crystal; system; method; remark; vacuum level offset between the modified and unmodified surfaces (modified minus unmodified), referenced to the bulk-like region of the slab [eV]
Cl/4H-SiC(11-20) at 18.6 Cl per nm², starting from the bare surface; 1.07 nm² cell; r2SCAN+rVV10; "a rebuilt layer, which a real surface needn't reach; this method missed its lab check on level shifts"; -0.09